crystal, space group, case, functional, remark, result
gaseous SiEt(NMe2)3⁺, -, "doublet, cation of: tris(dimethylamino)(ethyl)silane", ωB97X-D3(BJ), -, Si(center)–C(ligand) distance 1.847 angstrom; minimum Si–N distance between central atom and ligand 1.686 angstrom; longest center-to-ligand Si–N distance 1.772 angstrom; smallest C–Si–N bond angle 111 deg; maximum bond angle θ(C-Si-N) 117 deg; N-Si-N bond angle (min.) 95 deg
the transition state of the gas-phase reaction Ru(chd)(CO)2 + Si(CH3)(OSiH3)3 → Ru(Si(OSiH3)3)(CH3)(chd)(CO)2, -, "singlet path; second reactant: a molecular model of a methyl; surface modeled: a low-k organosilicate; chd: 1,3-cyclohexadiene", ωB97X-D3(BJ), -, length of the Si-C bond being cleaved 1.95 angstrom; bond order (Mayer) of the Si–C bond undergoing cleavage 0.91; Ru···Si separation in the nascent bond 2.75 angstrom; Mayer bond order of the incipient Ru···Si bond 0.29; Ru···C separation in the nascent bond 2.45 angstrom; Mayer bond order of the incipient Ru···C bond 0.29
the first transition state in the aqueous cleavage of the Si-C bond of Si(OH)2F-CH3 (a cluster model of a low-k organosilicate) by F⁻, -, "3 further explicit waters, etchant at 1 mol/L, associative path; at this point: Si-F forms", B3LYP-D4/C-PCM, -, r(Si–C_leaving) 1.856 angstrom; magnitude of the imaginary frequency ν‡ 151 cm^-1; interatomic distance r(Si-F) for the developing bond 2.300 angstrom; angle between the incoming and leaving groups at the reaction center 83 deg
gaseous SiMe2(OEt)2, -, name: diethoxydimethylsilane, ωB97X-D3(BJ), -, Si(center)–C(ligand) distance 1.858 angstrom; Si(center)–O(ligand) distance 1.649 angstrom; C–Si–C interatomic angle 114 deg; smallest C–Si–O bond angle 105 deg; maximum bond angle θ(C-Si-O) 112 deg; O–Si–O interatomic angle 111 deg
gaseous SiEt3⁺, -, "singlet, cation of: triethylsilicon", ωB97X-D3(BJ), -, Si(center)–C(ligand) distance 1.830 angstrom; C–Si–C interatomic angle 120 deg
reactant complex of the gas-phase reaction HfCpCl3 + SiCl(OSiH3)3 → HfCl4 + Si(OSiH3)3(cyclo[CHCHCHCHCH]), -, singlet; second reactant: a molecular model of a chloride; surface modeled: silica, ωB97X-D3(BJ), -, d(Si–C) for the bond formed by the reaction 4.25 angstrom; Si–C Mayer BO (bond made in the reaction) 0.00
second transition state in the aqueous cleavage of the Si-C bond of SiF3-CH3 (a cluster model of a low-k organosilicate) by HF2⁻, -, "4 further explicit waters, etchant at 1 mol/L, associative path; at this point: Si-F forms and H transfer", B3LYP-D4/C-PCM, -, r(Si–C_leaving) 1.878 angstrom; magnitude of the imaginary frequency ν‡ 205 cm^-1; interatomic distance r(Si-F) for the developing bond 2.253 angstrom; angle between the incoming and leaving groups at the reaction center 178 deg
Cu, Fm-3m, "Si-C pair (Si on Cu's site and interstitial C), 108-site supercell", r2SCAN meta-GGA, -, distance between the silicon and carbon atoms in the most energetically favorable arrangement found 1.84 angstrom
second intermediate in the aqueous cleavage of the Si-C bond of Si(NH2)3-CH2SiH3 (a cluster model of SiCN) by acid hydrolysis with H3O⁺, -, "3 further explicit waters, etchant at 1 mol/L, associative path; at this point: adduct", B3LYP-D4/C-PCM, -, r(Si–C_leaving) 1.930 angstrom
gas-phase reaction CoCp(CO)2 + Si(NH2)4 → Co(NH2)(CO)2 + Si(NH2)3(cyclo[CHCHCHCHCH]), -, second reactant: a molecular model of an amino group; surface modeled: silicon nitride, ωB97X-D3(BJ), -, "Si-C distance (new bond, second product) 1.91 angstrom; Si–C Mayer bond order in the second product (new bond) 0.92; net charge on Si in the second product from Hirshfeld population analysis 0.45 e"
the transition state of the gas-phase ligand exchange Ni(CH2CHCH2)2 + Si2H6 → NiH(CH2CHCH2) + CH2CHCH2SiH2SiH3, -, singlet path, ωB97X-D3(BJ), -, Si···C separation in the nascent bond 2.11 angstrom; Mayer bond order of the incipient Si···C bond 0.72
product complex of the gas-phase reaction HfCpCl3 + SiH(OSiH3)3 → HfHCl3 + Si(OSiH3)3(cyclo[CHCHCHCHCH]), -, singlet; second reactant: a molecular model of a hydride; surface modeled: silica, ωB97X-D3(BJ), -, d(Si–C) for the bond formed by the reaction 1.91 angstrom; Si–C Mayer BO (bond made in the reaction) 0.95
gaseous SiMe(NHMe)⁺, -, "doublet, cation of: methyl(methylamido)silicon", ωB97X-D3(BJ), -, Si(center)–C(ligand) distance 1.852 angstrom; Si–N interatomic distance 1.646 angstrom; C-Si-N bond angle 120 deg
intermediate in the aqueous oxidation of the Si-C bond of Si(OSiH3)3-CH3 (a cluster model of a low-k organosilicate) by peracetic acid, -, "3 further explicit waters, etchant at 1 mol/L, multistep oxidation; at this point: adduct", B3LYP-D4/C-PCM, -, r(Si–C_leaving) 1.868 angstrom
ligand-exchange pathway from SiCl₄ + Al(CH₃)₃ to SiCl₃CH₃ + Al(CH₃)₂Cl in the gas phase, -, -, ωB97X-D3(BJ), -, "distance between the newly bonded Si and C atoms in the first product 1.84 angstrom; BO_Mayer(Si–C) of the new bond in product 1 1.18; q_Hirshfeld(Si) in product 1 0.36 e; Al-Cl distance (new bond, second product) 2.11 angstrom; Al–Cl Mayer bond order in the second product (new bond) 1.14; net charge on Al in the second product from Hirshfeld population analysis 0.58 e"
gas-phase reaction Ru(chd)(CO)2 + Si(CH3)(OSiH3)3 → Ru(Si(OSiH3)3)(CH3)(chd)(CO)2, -, "second reactant: a molecular model of a methyl; surface modeled: a low-k organosilicate; chd: 1,3-cyclohexadiene", ωB97X-D3(BJ), -, internuclear distance R(Si-C) of the ruptured bond in the reaction product 2.71 angstrom; product Mayer bond order for the broken silicon–carbon bond 0.14; Ru-Si distance in the product (new bond) 2.35 angstrom; Mayer bond index for the Ru-Si bond formed in the product 0.81; Ru-C distance in the product (new bond) 2.21 angstrom; Mayer bond index for the Ru-C bond formed in the product 0.81
the first transition state in the aqueous cleavage of the Si-C bond of Si(OH)2F-CH3 (a cluster model of a low-k organosilicate) by acid hydrolysis with H3O⁺, -, "3 further explicit waters, etchant at 1 mol/L, associative path; at this point: Si-O forms", B3LYP-D4/C-PCM, -, r(Si–C_leaving) 1.851 angstrom; magnitude of the imaginary frequency ν‡ 78 cm^-1; interatomic distance r(Si-O) for the developing bond 2.221 angstrom; angle between the incoming and leaving groups at the reaction center 86 deg
intermediate in the aqueous cleavage of the Si-C bond of SiF3-CH3 (a cluster model of a low-k organosilicate) by water (helped by NH3), -, "3 further explicit waters, etchant at 1 mol/L, associative path; at this point: adduct", B3LYP-D4/C-PCM, -, r(Si–C_leaving) 1.863 angstrom; new Si–O bond length 1.683 angstrom; angle subtended at the central atom by the added group and the leaving group 124 deg
gaseous Si(vinyl)4, -, name: tetravinylsilane, ωB97X-D3(BJ), -, Si(center)–C(ligand) distance 1.865 angstrom; C-Si-C bond angle (min.) 109 deg; widest angle at silicon between two Si–C bonds 110 deg
gaseous SiMeCl2, -, name: dichloro(methyl)silicon, ωB97X-D3(BJ), -, Si–C interatomic distance 1.865 angstrom; Si(center)–Cl(ligand) distance 2.055 angstrom; C-Si-Cl bond angle 109 deg; Cl–Si–Cl interatomic angle 108 deg
the transition state of the gas-phase reaction Mo(MeCp)(CO)2(NO) + Si(NH2)4 → Mo(NH2)(CO)2(NO) + Si(NH2)3(cyclo[C(CH3)CHCHCHCH]), -, "singlet path, step 1 of 2; second reactant: a molecular model of an amino group; surface modeled: silicon nitride", ωB97X-D3(BJ), "another of the model's groups binds in the highest saddle, which may lie too low", d(Si–C) for the bond formed by the reaction 2.09 angstrom; Si–C Mayer BO (bond made in the reaction) 0.72
Si(CH₃)₄ + SiH₂Cl₂ → SiCl(CH₃)₃ + SiH₂ClCH₃ ligand-exchange transition state in the gas phase, -, singlet path, ωB97X-D3(BJ), -, Si···C separation in the nascent bond 1.97 angstrom; Mayer bond order of the incipient Si···C bond 0.82
the product complex of the gas-phase silylation Ni(CH2CHCH2)Cp + Si2H6 → Ni(SiH3)Cp + SiH3CH2CHCH2, -, singlet, ωB97X-D3(BJ), -, d(Si–C) for the bond formed by the reaction 1.88 angstrom; Si–C Mayer BO (bond made in the reaction) 1.03
aqueous Si(OH)2F-CH2SiH3, -, before any attack on the bond shown by the dash, B3LYP-D4/C-PCM, -, r(Si–C_leaving) 1.829 angstrom
gaseous Si(CF3)Cl3, -, -, PBE0-D3(BJ), -, interatomic distance between the central silicon atom and the carbon atom of the ligand 1.930 angstrom; interatomic distance between the central silicon atom and the chlorine atom of the ligand 2.018 angstrom; IAO partial charge of the central Si atom 1.09 e; QTAIM charge on the central Si 2.91 e
gaseous SiMe2Cl⁺, -, "singlet, cation of: chlorodimethylsilicon", ωB97X-D3(BJ), -, Si(center)–C(ligand) distance 1.818 angstrom; Si–Cl interatomic distance 1.969 angstrom; C–Si–C interatomic angle 125 deg; smallest C–Si–Cl bond angle 117 deg; maximum bond angle θ(C-Si-Cl) 118 deg
gaseous SiMe(NH2), -, name: amido(methyl)silicon, ωB97X-D3(BJ), -, Si–C interatomic distance 1.904 angstrom; Si–N interatomic distance 1.711 angstrom; C-Si-N bond angle 99 deg
the gas-phase protolysis SiH(CH3)3 + HCOOH → SiH(CH3)2(OCHO) + CH4, -, -, ωB97X-D3(BJ), -, d(Si-C) for the reacting bond of reactant 1 1.87 angstrom; Mayer bond order of the reacting Si-C bond in the first reactant 1.11; net charge on the Si atom in reactant 1 by Hirshfeld partitioning 0.36 e; internuclear distance of the reacting H–O bond in the second reactant 0.97 angstrom; Mayer bond order (MBO) of the reactive H–O bond in the second reactant 0.95
transition state in the aqueous cleavage of the Si-C bond of Si(OH)3-CH2SiH3 (a cluster model of SiC or SiCO) by water, -, "1 further explicit water, in pure water, direct path with no adduct; at this point: Si-O forms, Si-C breaks and H transfer", B3LYP-D4/C-PCM, -, r(Si–C_leaving) 2.517 angstrom; magnitude of the imaginary frequency ν‡ 725 cm^-1; interatomic distance r(Si-O) for the developing bond 1.745 angstrom; angle between the incoming and leaving groups at the reaction center 73 deg
transition state of the gas-phase reaction Al(CH3CH(CH3)O)(CH3)2 + cyclo[OSiH2OSiH2OSiH2] → Al(OSiH2OSiH2OSiH2CH3)(CH3CH(CH3)O)(CH3), -, singlet path; second reactant: a molecular model of a siloxane ring of three Si; surface modeled: silica, ωB97X-D3(BJ), -, Si···C separation in the nascent bond 2.13 angstrom; Mayer bond order of the incipient Si···C bond 0.68
first transition state in the aqueous cleavage of the Si-C bond of Si(OSiH3)(OH)2-CH3 (a cluster model of a low-k organosilicate) by F⁻, -, "3 further explicit waters, etchant at 1 mol/L, associative path; at this point: Si-F forms", B3LYP-D4/C-PCM, -, r(Si–C_leaving) 1.855 angstrom; magnitude of the imaginary frequency ν‡ 148 cm^-1; interatomic distance r(Si-F) for the developing bond 2.282 angstrom; angle between the incoming and leaving groups at the reaction center 84 deg
transition state for Al(CH₃)₃ + cyclo[NHSiH₂NHSiH₂] → Al(NHSiH₂NHSiH₂CH₃)(CH₃)₂ in the gas phase, -, singlet path; second reactant: a molecular model of a silazane ring of two Si; surface modeled: silicon nitride, ωB97X-D3(BJ), -, Si···C separation in the nascent bond 2.33 angstrom; Mayer bond order of the incipient Si···C bond 0.49